| Compound | Space group | System | Theory | Spin density integrated over the atom's Voronoi cell [electrons] |
|---|---|---|---|---|
| monoclinic HfO2 | P21/c | C on O's site next to N on O's site, charge +2, spin 1/2, on the O site with 3 Hf at a mean 2.08 Å and the O site with 3 Hf at a mean 2.08 Å, about C1 symmetry, nucleus: Hf with 6 O at 2.03 to 2.25 Å and 1 C at 2.38 Å, 2.38 Å from the atom with the most spin | PBEsol on HSE06 geometries | 0.051 |